Relaxed structures from a DFT study of atomic H adsorbed on Rh(211) precovered with 2.2 hfac per nm²

They can include metastable forms and reference structures, such as a clean host or a free molecule. Learned potentials proposed many of the starting structures, and made any amorphous part.

A slab (C20F24H4O8Rh120), relaxed in rev-vdW-DF2 with the first 60 atoms held:
176
Lattice="13.4753 0 0 -2.6951 13.2031 0 0 0 27.5" pbc="T T F"
Rh 6.738 0 6
Rh -0.27 1.32 6
Rh 6.199 2.641 6
Rh -0.808 3.961 6
Rh 5.66 5.281 6
Rh -1.347 6.601 6
Rh 5.121 7.922 6
Rh -1.887 9.242 6
Rh 4.582 10.562 6
Rh -2.426 11.883 6
Rh 2.156 0.44 6.778
Rh 8.624 1.76 6.778
Rh 1.617 3.081 6.778
Rh 8.085 4.401 6.778
Rh 1.078 5.721 6.778
Rh 7.546 7.042 6.778
Rh 0.539 8.362 6.778
Rh 7.007 9.682 6.778
Rh 0 11.002 6.778
Rh 6.468 12.323 6.778
Rh 11.05 0.88 7.556
Rh 4.043 2.2 7.556
Rh 10.511 3.521 7.556
Rh 3.504 4.841 7.556
Rh 9.972 6.161 7.556
Rh 2.965 7.482 7.556
Rh 9.433 8.802 7.556
Rh 2.426 10.122 7.556
Rh 8.894 11.443 7.556
Rh 1.887 12.763 7.556
Rh 0 0 8.334
Rh 6.468 1.32 8.334
Rh -0.539 2.641 8.334
Rh 5.929 3.961 8.334
Rh -1.078 5.281 8.334
Rh 5.39 6.601 8.334
Rh -1.617 7.922 8.334
Rh 4.851 9.242 8.334
Rh -2.156 10.562 8.334
Rh 4.312 11.883 8.334
Rh 8.894 0.44 9.112
Rh 1.887 1.76 9.112
Rh 8.355 3.081 9.112
Rh 1.347 4.401 9.112
Rh 7.816 5.721 9.112
Rh 0.808 7.042 9.112
Rh 7.277 8.362 9.112
Rh 0.27 9.682 9.112
Rh 6.738 11.002 9.112
Rh -0.269 12.323 9.112
Rh 4.312 0.88 9.89
Rh 10.78 2.2 9.89
Rh 3.773 3.521 9.89
Rh 10.241 4.841 9.89
Rh 3.234 6.161 9.89
Rh 9.702 7.482 9.89
Rh 2.695 8.802 9.89
Rh 9.163 10.122 9.89
Rh 2.156 11.443 9.89
Rh 8.624 12.763 9.89
Rh 6.182 2.645 10.65
Rh 12.642 3.95 10.648
Rh 12.113 6.597 10.641
Rh 11.564 9.238 10.647
Rh 11.027 11.885 10.648
Rh 13.186 1.319 10.659
Rh 5.638 5.279 10.652
Rh 5.099 7.92 10.651
Rh 4.561 10.559 10.652
Rh 4.013 13.201 10.659
Rh 2.146 0.444 11.387
Rh 8.598 1.765 11.401
Rh 1.6 3.078 11.408
Rh 8.073 4.415 11.431
Rh 1.061 5.712 11.389
Rh 7.527 7.03 11.418
Rh 0.522 8.361 11.388
Rh 6.99 9.663 11.406
Rh -0.029 11.004 11.404
Rh 6.442 12.322 11.39
Rh 11.054 0.88 12.215
Rh 4.049 2.218 12.197
Rh 10.513 3.499 12.24
Rh 3.506 4.848 12.248
Rh 9.994 6.156 12.19
Rh 2.966 7.482 12.184
Rh 9.434 8.797 12.217
Rh 2.427 10.122 12.202
Rh 8.889 11.455 12.179
Rh 1.882 12.758 12.241
Rh 0.011 0.005 13.018
Rh 6.438 1.31 13.013
Rh -0.529 2.641 13.034
Rh 5.955 3.971 12.996
Rh -1.063 5.272 12.987
Rh 5.376 6.615 13.009
Rh -1.598 7.93 12.976
Rh 4.832 9.248 13.01
Rh 11.293 10.565 13.006
Rh 4.316 11.875 13.033
Rh 8.839 0.445 13.672
Rh 1.864 1.765 13.678
Rh 8.326 3.076 13.692
Rh 1.339 4.404 13.697
Rh 7.79 5.739 13.741
Rh 0.764 7.018 13.666
Rh 7.289 8.363 13.704
Rh 0.21 9.698 13.674
Rh 6.693 10.982 13.665
Rh -0.28 12.335 13.682
Rh 4.283 0.852 14.534
Rh 10.708 2.18 14.478
Rh 3.862 3.583 14.506
Rh 10.284 4.817 14.474
Rh 3.158 6.169 14.491
Rh 2.575 8.767 14.465
Rh 9.096 10.149 14.454
Rh 2.115 11.415 14.462
Rh 8.532 12.737 14.494
Rh 9.75 7.562 14.554
O 7.548 6.36 15.678
O 11.372 7.1 15.802
O 5.54 1.696 15.934
O 2.853 0.992 16.208
C 8.743 6.633 16.205
C 5.09 2.87 16.286
C 11.081 5.919 16.303
C 9.722 5.499 16.401
O 3.277 6.801 16.404
C 3.112 8.121 16.406
F 5.443 8.433 16.402
O 9.116 10.689 16.368
C 7.572 12.565 16.378
O 10.21 1.783 16.49
F 7.359 3.599 16.489
F -0.098 5.283 16.478
C 1.743 8.656 16.457
O 1.709 11.085 16.475
H 6.785 11.801 16.466
C 8.921 11.989 16.49
C 3.723 3.183 16.642
H 1.006 7.864 16.64
C 2.78 2.132 16.749
F -2.306 12.724 16.734
F 0.446 2.363 16.767
C 9.886 0.66 16.926
C 1.301 9.966 16.877
F 4.256 10.186 16.935
C 6.128 3.707 17.042
H 9.434 4.65 17.031
C 4.319 8.834 17.021
F 5.782 4.999 17.124
C 12.189 5.292 17.136
F -1.042 9.789 17.12
H 3.542 4.102 17.201
F 7.798 8.545 17.34
C 9.996 12.604 17.393
F 11.889 4.032 17.501
C 8.61 7.492 17.491
C 1.517 2.385 17.593
F 7.692 0.272 17.714
C 0.089 10.005 17.841
F 12.321 0.615 17.861
F 9.802 7.934 17.941
C 8.929 0.636 18.139
F 1.541 3.586 18.208
F 6.224 3.225 18.309
F -1.105 6.023 18.262
F 4.425 8.518 18.333
F 1.381 1.44 18.537
F 8.079 6.7 18.468
F -0.013 11.189 18.453
F 10.204 11.811 18.463
F 8.847 1.83 18.735
F 0.176 9.036 18.777
F 6.647 12.926 19.046

A slab (C20F24H4O8Rh120), relaxed in rev-vdW-DF2 with the first 60 atoms held:
176
Lattice="13.4753 0 0 -2.6951 13.2031 0 0 0 27.5" pbc="T T F"
Rh 6.738 0 6
Rh -0.27 1.32 6
Rh 6.199 2.641 6
Rh -0.808 3.961 6
Rh 5.66 5.281 6
Rh -1.347 6.601 6
Rh 5.121 7.922 6
Rh -1.887 9.242 6
Rh 4.582 10.562 6
Rh -2.426 11.883 6
Rh 2.156 0.44 6.778
Rh 8.624 1.76 6.778
Rh 1.617 3.081 6.778
Rh 8.085 4.401 6.778
Rh 1.078 5.721 6.778
Rh 7.546 7.042 6.778
Rh 0.539 8.362 6.778
Rh 7.007 9.682 6.778
Rh 0 11.002 6.778
Rh 6.468 12.323 6.778
Rh 11.05 0.88 7.556
Rh 4.043 2.2 7.556
Rh 10.511 3.521 7.556
Rh 3.504 4.841 7.556
Rh 9.972 6.161 7.556
Rh 2.965 7.482 7.556
Rh 9.433 8.802 7.556
Rh 2.426 10.122 7.556
Rh 8.894 11.443 7.556
Rh 1.887 12.763 7.556
Rh 0 0 8.334
Rh 6.468 1.32 8.334
Rh -0.539 2.641 8.334
Rh 5.929 3.961 8.334
Rh -1.078 5.281 8.334
Rh 5.39 6.601 8.334
Rh -1.617 7.922 8.334
Rh 4.851 9.242 8.334
Rh -2.156 10.562 8.334
Rh 4.312 11.883 8.334
Rh 8.894 0.44 9.112
Rh 1.887 1.76 9.112
Rh 8.355 3.081 9.112
Rh 1.347 4.401 9.112
Rh 7.816 5.721 9.112
Rh 0.808 7.042 9.112
Rh 7.277 8.362 9.112
Rh 0.27 9.682 9.112
Rh 6.738 11.002 9.112
Rh -0.269 12.323 9.112
Rh 4.312 0.88 9.89
Rh 10.78 2.2 9.89
Rh 3.773 3.521 9.89
Rh 10.241 4.841 9.89
Rh 3.234 6.161 9.89
Rh 9.702 7.482 9.89
Rh 2.695 8.802 9.89
Rh 9.163 10.122 9.89
Rh 2.156 11.443 9.89
Rh 8.624 12.763 9.89
Rh 6.181 2.639 10.646
Rh 5.641 5.275 10.648
Rh 12.109 6.593 10.648
Rh 5.102 7.917 10.644
Rh 11.564 9.239 10.642
Rh 4.018 13.196 10.649
Rh 13.188 1.32 10.663
Rh 12.64 3.953 10.666
Rh 4.563 10.558 10.651
Rh 11.032 11.89 10.653
Rh 2.136 0.454 11.435
Rh 8.605 1.759 11.4
Rh 1.599 3.068 11.421
Rh 8.069 4.402 11.421
Rh 1.061 5.711 11.389
Rh 7.522 7.028 11.416
Rh 0.513 8.356 11.396
Rh 6.994 9.676 11.385
Rh -0.03 11.003 11.405
Rh 6.445 12.322 11.392
Rh 11.057 0.883 12.226
Rh 4.043 2.18 12.211
Rh 3.51 4.85 12.219
Rh 9.973 6.154 12.192
Rh 2.968 7.48 12.18
Rh 9.44 8.807 12.211
Rh 2.428 10.118 12.206
Rh 8.896 11.45 12.179
Rh 1.886 12.745 12.234
Rh 10.521 3.512 12.267
Rh 0.012 0.011 13.028
Rh 6.464 1.318 12.998
Rh -0.528 2.648 13.03
Rh 5.95 3.963 12.997
Rh -1.066 5.282 13.022
Rh 5.388 6.609 12.998
Rh -1.606 7.923 13.004
Rh 4.865 9.24 13.007
Rh 11.305 10.563 13.007
Rh 4.321 11.875 13.024
Rh 8.847 0.436 13.683
Rh 8.321 3.049 13.688
Rh 1.361 4.433 13.69
Rh 0.777 7.027 13.678
Rh 7.287 8.379 13.68
Rh 0.225 9.681 13.685
Rh 6.701 10.988 13.669
Rh -0.299 12.298 13.693
Rh 1.872 1.784 13.814
Rh 7.779 5.729 13.753
Rh 3.817 3.526 14.435
Rh 9.722 7.498 14.429
Rh 4.323 0.841 14.459
Rh 10.711 2.166 14.489
Rh 10.168 4.841 14.521
Rh 3.202 6.169 14.478
Rh 2.648 8.765 14.459
Rh 9.101 10.13 14.456
Rh 2.132 11.401 14.459
Rh 8.562 12.726 14.489
O 7.306 5.752 15.825
O 1.468 2.18 16.003
O 3.642 6.853 16.319
O 10.178 7.194 16.344
C 3.429 8.166 16.337
O 3.924 0.68 16.446
C 4.461 1.869 16.416
C 10.462 5.904 16.408
O 9.315 10.667 16.363
C 9.177 11.984 16.416
O 10.408 1.787 16.542
C 3.647 3.099 16.502
F 6.556 3.053 16.494
C 9.439 4.861 16.523
F -0.691 6.425 16.517
F 5.796 8.434 16.498
C 2.042 8.633 16.518
O 1.913 11.054 16.501
F -1.946 12.396 16.474
C 7.827 12.573 16.467
F 6.627 0.87 16.637
C 2.222 2.859 16.719
C 8.059 5.318 16.706
F 4.603 10.257 16.672
H 7.061 11.809 16.656
F 12.212 4.33 16.825
H 1.368 7.81 16.783
C 4.62 8.929 16.941
C 1.578 9.928 16.945
C 10.197 0.665 17.048
C 5.895 1.954 16.958
C 11.83 5.612 17.029
H 4.087 3.906 17.102
H 9.722 3.99 17.125
C 10.366 12.645 17.117
F 12.905 0.777 17.217
F -0.716 9.557 17.376
F 1.501 4.839 17.814
C 1.643 3.502 18.011
C 0.437 9.928 17.993
C 7.509 5.415 18.153
F 6.169 5.451 18.178
F 5.864 2.048 18.307
F 4.604 8.792 18.29
C 9.526 0.657 18.441
F 0.47 2.985 18.369
F 11.796 5.822 18.366
F 10.483 12.151 18.371
F 0.263 11.135 18.537
F 5.901 12.884 18.524
F 8.94 1.831 18.719
F 7.98 6.564 18.691
F 7.932 4.387 18.913
F 2.514 3.328 19.032
F 0.683 9.037 18.979
F 10.47 0.417 19.38

A slab (C20F24H4O8Rh120), relaxed in rev-vdW-DF2 with the first 60 atoms held:
176
Lattice="13.4753 0 0 -2.6951 13.2031 0 0 0 27.5" pbc="T T F"
Rh 6.738 0 6
Rh -0.27 1.32 6
Rh 6.199 2.641 6
Rh -0.808 3.961 6
Rh 5.66 5.281 6
Rh -1.347 6.601 6
Rh 5.121 7.922 6
Rh -1.887 9.242 6
Rh 4.582 10.562 6
Rh -2.426 11.883 6
Rh 2.156 0.44 6.778
Rh 8.624 1.76 6.778
Rh 1.617 3.081 6.778
Rh 8.085 4.401 6.778
Rh 1.078 5.721 6.778
Rh 7.546 7.042 6.778
Rh 0.539 8.362 6.778
Rh 7.007 9.682 6.778
Rh 0 11.002 6.778
Rh 6.468 12.323 6.778
Rh 11.05 0.88 7.556
Rh 4.043 2.2 7.556
Rh 10.511 3.521 7.556
Rh 3.504 4.841 7.556
Rh 9.972 6.161 7.556
Rh 2.965 7.482 7.556
Rh 9.433 8.802 7.556
Rh 2.426 10.122 7.556
Rh 8.894 11.443 7.556
Rh 1.887 12.763 7.556
Rh 0 0 8.334
Rh 6.468 1.32 8.334
Rh -0.539 2.641 8.334
Rh 5.929 3.961 8.334
Rh -1.078 5.281 8.334
Rh 5.39 6.601 8.334
Rh -1.617 7.922 8.334
Rh 4.851 9.242 8.334
Rh -2.156 10.562 8.334
Rh 4.312 11.883 8.334
Rh 8.894 0.44 9.112
Rh 1.887 1.76 9.112
Rh 8.355 3.081 9.112
Rh 1.347 4.401 9.112
Rh 7.816 5.721 9.112
Rh 0.808 7.042 9.112
Rh 7.277 8.362 9.112
Rh 0.27 9.682 9.112
Rh 6.738 11.002 9.112
Rh -0.269 12.323 9.112
Rh 4.312 0.88 9.89
Rh 10.78 2.2 9.89
Rh 3.773 3.521 9.89
Rh 10.241 4.841 9.89
Rh 3.234 6.161 9.89
Rh 9.702 7.482 9.89
Rh 2.695 8.802 9.89
Rh 9.163 10.122 9.89
Rh 2.156 11.443 9.89
Rh 8.624 12.763 9.89
Rh 6.182 2.645 10.649
Rh 12.642 3.95 10.648
Rh 12.113 6.597 10.641
Rh 11.564 9.238 10.647
Rh 11.027 11.885 10.648
Rh 13.186 1.319 10.659
Rh 5.638 5.279 10.652
Rh 5.099 7.92 10.651
Rh 4.561 10.559 10.652
Rh 4.013 13.201 10.659
Rh 2.146 0.444 11.387
Rh 8.598 1.765 11.401
Rh 1.6 3.078 11.407
Rh 8.073 4.416 11.431
Rh 1.061 5.712 11.389
Rh 7.527 7.031 11.418
Rh 0.522 8.361 11.388
Rh 6.99 9.663 11.406
Rh -0.029 11.005 11.404
Rh 6.441 12.322 11.39
Rh 11.054 0.88 12.215
Rh 4.049 2.218 12.198
Rh 10.513 3.5 12.24
Rh 3.506 4.848 12.247
Rh 9.994 6.156 12.189
Rh 2.966 7.482 12.184
Rh 9.434 8.798 12.217
Rh 2.427 10.122 12.203
Rh 8.89 11.455 12.179
Rh 1.882 12.758 12.242
Rh 0.011 0.005 13.018
Rh 6.438 1.311 13.013
Rh -0.528 2.641 13.034
Rh 5.955 3.971 12.996
Rh -1.063 5.272 12.988
Rh 5.376 6.615 13.01
Rh -1.597 7.93 12.976
Rh 4.832 9.249 13.01
Rh 11.293 10.565 13.006
Rh 4.316 11.875 13.032
Rh 8.839 0.445 13.673
Rh 1.864 1.765 13.678
Rh 8.327 3.077 13.692
Rh 1.339 4.404 13.697
Rh 7.79 5.739 13.74
Rh 0.764 7.019 13.666
Rh 7.289 8.363 13.705
Rh 0.211 9.698 13.674
Rh 6.693 10.982 13.666
Rh -0.28 12.335 13.682
Rh 4.282 0.851 14.536
Rh 10.709 2.181 14.478
Rh 3.861 3.582 14.505
Rh 10.283 4.817 14.475
Rh 3.157 6.168 14.49
Rh 2.575 8.767 14.466
Rh 9.096 10.15 14.454
Rh 2.115 11.415 14.462
Rh 8.533 12.737 14.494
Rh 9.751 7.564 14.554
O 7.548 6.366 15.676
O 11.373 7.101 15.801
O 5.544 1.698 15.932
O 2.86 0.99 16.217
C 8.743 6.638 16.204
C 5.093 2.871 16.284
C 11.08 5.921 16.302
C 9.72 5.503 16.401
O 3.263 6.794 16.406
C 3.106 8.115 16.407
F 5.439 8.408 16.41
O 9.124 10.692 16.367
C 7.577 12.566 16.379
O 10.213 1.784 16.489
F 7.363 3.6 16.488
F -0.099 5.279 16.479
C 1.74 8.659 16.456
O 1.716 11.088 16.477
H 6.791 11.801 16.47
C 8.927 11.992 16.49
C 3.726 3.184 16.641
H 0.998 7.871 16.637
F -2.301 12.729 16.732
C 2.786 2.131 16.755
F 0.454 2.369 16.78
C 9.89 0.662 16.926
C 1.307 9.971 16.881
F 4.264 10.173 16.931
C 6.131 3.709 17.04
H 9.43 4.655 17.031
C 4.315 8.821 17.024
F 5.786 5 17.12
C 12.187 5.293 17.137
F -1.032 9.781 17.149
H 3.546 4.103 17.199
F 7.799 8.553 17.336
C 10.002 12.608 17.391
F 11.883 4.034 17.503
C 8.61 7.499 17.489
C 1.527 2.384 17.604
F 7.696 0.27 17.713
F 12.326 0.619 17.858
F 9.801 7.938 17.941
C 0.105 10.013 17.857
C 8.931 0.638 18.138
F 1.556 3.582 18.224
F 6.225 3.228 18.308
F -1.105 6.024 18.262
F 4.415 8.51 18.337
F 1.39 1.435 18.544
F 8.075 6.708 18.465
F 0 11.202 18.457
F 10.211 11.816 18.462
F 8.846 1.833 18.731
F 0.207 9.053 18.802
F 6.651 12.931 19.047

A slab (C20F24H4O8Rh120), relaxed in rev-vdW-DF2 with the first 60 atoms held:
176
Lattice="13.4753 0 0 -2.6951 13.2031 0 0 0 27.5" pbc="T T F"
Rh 6.738 0 6
Rh -0.27 1.32 6
Rh 6.199 2.641 6
Rh -0.808 3.961 6
Rh 5.66 5.281 6
Rh -1.347 6.601 6
Rh 5.121 7.922 6
Rh -1.887 9.242 6
Rh 4.582 10.562 6
Rh -2.426 11.883 6
Rh 2.156 0.44 6.778
Rh 8.624 1.76 6.778
Rh 1.617 3.081 6.778
Rh 8.085 4.401 6.778
Rh 1.078 5.721 6.778
Rh 7.546 7.042 6.778
Rh 0.539 8.362 6.778
Rh 7.007 9.682 6.778
Rh 0 11.002 6.778
Rh 6.468 12.323 6.778
Rh 11.05 0.88 7.556
Rh 4.043 2.2 7.556
Rh 10.511 3.521 7.556
Rh 3.504 4.841 7.556
Rh 9.972 6.161 7.556
Rh 2.965 7.482 7.556
Rh 9.433 8.802 7.556
Rh 2.426 10.122 7.556
Rh 8.894 11.443 7.556
Rh 1.887 12.763 7.556
Rh 0 0 8.334
Rh 6.468 1.32 8.334
Rh -0.539 2.641 8.334
Rh 5.929 3.961 8.334
Rh -1.078 5.281 8.334
Rh 5.39 6.601 8.334
Rh -1.617 7.922 8.334
Rh 4.851 9.242 8.334
Rh -2.156 10.562 8.334
Rh 4.312 11.883 8.334
Rh 8.894 0.44 9.112
Rh 1.887 1.76 9.112
Rh 8.355 3.081 9.112
Rh 1.347 4.401 9.112
Rh 7.816 5.721 9.112
Rh 0.808 7.042 9.112
Rh 7.277 8.362 9.112
Rh 0.27 9.682 9.112
Rh 6.738 11.002 9.112
Rh -0.269 12.323 9.112
Rh 4.312 0.88 9.89
Rh 10.78 2.2 9.89
Rh 3.773 3.521 9.89
Rh 10.241 4.841 9.89
Rh 3.234 6.161 9.89
Rh 9.702 7.482 9.89
Rh 2.695 8.802 9.89
Rh 9.163 10.122 9.89
Rh 2.156 11.443 9.89
Rh 8.624 12.763 9.89
Rh 6.181 2.639 10.646
Rh 5.641 5.275 10.648
Rh 12.109 6.593 10.648
Rh 5.102 7.917 10.644
Rh 11.564 9.239 10.642
Rh 4.018 13.196 10.649
Rh 13.188 1.32 10.663
Rh 12.64 3.953 10.666
Rh 4.563 10.558 10.65
Rh 11.032 11.89 10.653
Rh 2.136 0.453 11.435
Rh 8.604 1.759 11.4
Rh 1.599 3.068 11.421
Rh 8.069 4.402 11.421
Rh 1.061 5.711 11.389
Rh 7.522 7.028 11.416
Rh 0.513 8.357 11.396
Rh 6.994 9.676 11.385
Rh -0.03 11.003 11.405
Rh 6.445 12.322 11.392
Rh 11.057 0.883 12.226
Rh 4.043 2.179 12.211
Rh 3.51 4.85 12.219
Rh 9.973 6.154 12.192
Rh 2.968 7.481 12.18
Rh 9.439 8.808 12.211
Rh 2.428 10.117 12.206
Rh 8.896 11.45 12.179
Rh 1.885 12.745 12.233
Rh 10.521 3.512 12.267
Rh 0.012 0.01 13.028
Rh 6.463 1.318 12.998
Rh -0.528 2.648 13.03
Rh 5.949 3.963 12.997
Rh -1.066 5.282 13.022
Rh 5.388 6.609 12.998
Rh -1.606 7.923 13.004
Rh 4.865 9.241 13.007
Rh 11.305 10.563 13.007
Rh 4.32 11.875 13.024
Rh 8.847 0.436 13.683
Rh 8.321 3.049 13.688
Rh 1.361 4.433 13.691
Rh 0.777 7.027 13.678
Rh 7.287 8.379 13.679
Rh 0.225 9.681 13.685
Rh 6.701 10.988 13.669
Rh -0.298 12.298 13.693
Rh 1.872 1.783 13.814
Rh 7.778 5.729 13.753
Rh 3.816 3.526 14.435
Rh 9.722 7.498 14.429
Rh 4.323 0.841 14.459
Rh 10.71 2.166 14.489
Rh 10.167 4.842 14.521
Rh 3.202 6.169 14.478
Rh 2.649 8.765 14.459
Rh 9.1 10.13 14.456
Rh 2.133 11.401 14.46
Rh 8.562 12.727 14.489
O 7.304 5.752 15.824
O 1.467 2.18 16.004
O 3.653 6.854 16.315
O 10.175 7.195 16.344
C 3.437 8.168 16.335
O 3.926 0.681 16.446
C 4.461 1.871 16.418
C 10.46 5.905 16.408
O 9.313 10.667 16.363
C 9.176 11.985 16.416
O 10.408 1.788 16.542
C 3.646 3.1 16.503
F 6.557 3.053 16.491
C 9.437 4.862 16.523
F -0.694 6.429 16.519
F 5.804 8.439 16.495
C 2.049 8.626 16.522
O 1.914 11.049 16.5
F -1.948 12.398 16.472
C 7.826 12.574 16.468
F 6.626 0.872 16.64
C 2.221 2.861 16.718
C 8.058 5.318 16.706
F 4.609 10.261 16.663
H 7.059 11.81 16.655
F 12.212 4.333 16.821
H 1.381 7.799 16.788
C 4.628 8.934 16.936
C 1.572 9.919 16.935
C 10.196 0.667 17.049
C 5.895 1.957 16.959
C 11.829 5.614 17.029
H 4.084 3.908 17.102
H 9.72 3.991 17.126
C 10.366 12.644 17.118
F 12.905 0.775 17.224
F -0.739 9.572 17.293
F 1.497 4.845 17.805
C 0.401 9.918 17.949
C 1.641 3.509 18.007
F 6.165 5.446 18.175
C 7.505 5.414 18.152
F 5.865 2.055 18.308
F 4.612 8.8 18.285
C 9.528 0.659 18.443
F 0.468 2.992 18.366
F 11.794 5.82 18.366
F 10.485 12.144 18.37
F 0.226 11.119 18.505
F 5.902 12.886 18.528
F 8.944 1.833 18.721
F 7.972 6.564 18.691
F 7.93 4.388 18.912
F 0.603 9.009 18.929
F 2.511 3.34 19.03
F 10.474 0.418 19.381

A slab (C20F24H5O8Rh120), relaxed in rev-vdW-DF2 with the first 60 atoms held:
177
Lattice="13.4753 0 0 -2.6951 13.2031 0 0 0 27.5" pbc="T T F"
Rh 6.738 0 6
Rh -0.27 1.32 6
Rh 6.199 2.641 6
Rh -0.808 3.961 6
Rh 5.66 5.281 6
Rh -1.347 6.601 6
Rh 5.121 7.922 6
Rh -1.887 9.242 6
Rh 4.582 10.562 6
Rh -2.426 11.883 6
Rh 2.156 0.44 6.778
Rh 8.624 1.76 6.778
Rh 1.617 3.081 6.778
Rh 8.085 4.401 6.778
Rh 1.078 5.721 6.778
Rh 7.546 7.042 6.778
Rh 0.539 8.362 6.778
Rh 7.007 9.682 6.778
Rh 0 11.002 6.778
Rh 6.468 12.323 6.778
Rh 11.05 0.88 7.556
Rh 4.043 2.2 7.556
Rh 10.511 3.521 7.556
Rh 3.504 4.841 7.556
Rh 9.972 6.161 7.556
Rh 2.965 7.482 7.556
Rh 9.433 8.802 7.556
Rh 2.426 10.122 7.556
Rh 8.894 11.443 7.556
Rh 1.887 12.763 7.556
Rh 0 0 8.334
Rh 6.468 1.32 8.334
Rh -0.539 2.641 8.334
Rh 5.929 3.961 8.334
Rh -1.078 5.281 8.334
Rh 5.39 6.601 8.334
Rh -1.617 7.922 8.334
Rh 4.851 9.242 8.334
Rh -2.156 10.562 8.334
Rh 4.312 11.883 8.334
Rh 8.894 0.44 9.112
Rh 1.887 1.76 9.112
Rh 8.355 3.081 9.112
Rh 1.347 4.401 9.112
Rh 7.816 5.721 9.112
Rh 0.808 7.042 9.112
Rh 7.277 8.362 9.112
Rh 0.27 9.682 9.112
Rh 6.738 11.002 9.112
Rh -0.269 12.323 9.112
Rh 4.312 0.88 9.89
Rh 10.78 2.2 9.89
Rh 3.773 3.521 9.89
Rh 10.241 4.841 9.89
Rh 3.234 6.161 9.89
Rh 9.702 7.482 9.89
Rh 2.695 8.802 9.89
Rh 9.163 10.122 9.89
Rh 2.156 11.443 9.89
Rh 8.624 12.763 9.89
Rh 13.183 1.314 10.646
Rh 12.649 3.961 10.649
Rh 12.113 6.594 10.645
Rh 5.099 7.912 10.648
Rh 11.572 9.238 10.639
Rh 4.557 10.558 10.643
Rh 11.031 11.879 10.647
Rh 6.719 0.006 10.651
Rh 6.182 2.641 10.66
Rh 5.631 5.272 10.673
Rh 2.132 0.438 11.392
Rh 8.606 1.773 11.435
Rh 1.6 3.08 11.398
Rh 8.069 4.385 11.436
Rh 1.065 5.722 11.415
Rh 7.527 7.026 11.393
Rh 0.514 8.351 11.416
Rh 6.979 9.676 11.393
Rh -0.012 10.998 11.385
Rh 6.437 12.326 11.403
Rh 11.054 0.857 12.222
Rh 4.047 2.208 12.228
Rh 10.517 3.501 12.214
Rh 9.987 6.164 12.216
Rh 2.957 7.47 12.2
Rh 9.435 8.8 12.171
Rh 2.43 10.131 12.216
Rh 8.896 11.436 12.199
Rh 1.89 12.772 12.182
Rh 3.501 4.835 12.274
Rh 6.484 1.329 13.015
Rh 12.936 2.635 12.991
Rh -1.069 5.282 13.006
Rh 5.373 6.63 13.048
Rh -1.617 7.932 12.987
Rh 4.859 9.244 13.005
Rh -2.139 10.564 13.003
Rh 4.299 11.884 13.003
Rh -2.686 13.194 13.022
Rh 5.928 3.937 13.054
Rh 8.872 0.412 13.69
Rh 1.838 1.754 13.685
Rh 1.301 4.368 13.685
Rh 7.851 5.772 13.708
Rh 7.248 8.369 13.678
Rh 0.277 9.707 13.681
Rh 6.692 11.001 13.682
Rh -0.302 12.312 13.674
Rh 8.353 3.088 13.819
Rh 0.754 7.05 13.75
H 6.027 5.36 14.182
Rh 2.708 8.814 14.43
Rh 9.129 10.089 14.447
Rh 4.261 0.856 14.486
Rh 10.828 2.155 14.454
Rh 3.679 3.487 14.498
Rh 10.236 4.843 14.492
Rh 9.704 7.51 14.457
Rh 2.101 11.459 14.463
Rh 8.602 12.706 14.457
Rh 3.112 6.157 14.561
O 0.149 6.982 15.787
O 8.247 3.418 15.877
O 10.271 8.23 16.246
C 9.986 9.526 16.301
O 2.436 12.051 16.339
C 4.971 0.163 16.392
F 7.324 0.564 16.39
O 10.508 1.78 16.437
C 9.077 4.308 16.367
O 2.884 8.509 16.387
C 3.612 0.724 16.496
C 11.172 2.901 16.455
F -0.116 3.902 16.542
C 10.502 4.187 16.541
C 2.279 6.135 16.528
F 7.568 6.181 16.533
C 3.239 7.238 16.477
F -1.135 9.866 16.503
C 8.576 9.897 16.526
O 8.377 12.308 16.492
F -0.22 1.714 16.588
O 3.437 3.134 16.556
F -2.376 11.659 16.612
C 0.882 6.532 16.677
F 5.522 7.841 16.689
H 0.174 13.151 16.724
H 7.956 9.036 16.797
C 11.143 10.34 16.911
C 8.041 11.169 16.913
C 6.176 0.861 17.035
C 12.615 2.836 16.969
C 3.295 2.016 17.089
F 6.029 2.202 17.062
H 11.007 4.991 17.079
H 2.587 5.277 17.136
F 5.699 10.924 17.126
F 4.983 5.76 17.167
C 4.565 7.044 17.213
C 8.376 5.356 17.254
F 9.238 6.138 17.934
C 6.819 11.149 17.865
F -1.052 6.529 18.099
C 0.291 6.578 18.111
F 7.599 4.719 18.153
F 6.309 0.436 18.313
F 12.616 2.873 18.322
F 11.102 10.231 18.262
C 2.733 2.01 18.531
F 4.425 7.38 18.517
F 6.679 12.311 18.508
F 1.813 1.033 18.684
F 0.671 7.749 18.669
F 2.168 3.184 18.848
F 6.917 10.156 18.777
F 0.754 5.573 18.875
F 3.745 1.773 19.395
